Calculated properties

Cu2InGaS4 (space group I-42m), at 4.5 GPa / HSEsol / calculated band gap: 1.60 eV